orthorhombic cobalt phosphosulfide [Pca21] / hybrid DFT (HSE06) / calculated smallest direct gap 2.536 eV / median energy of the optical transitions 5.009 eV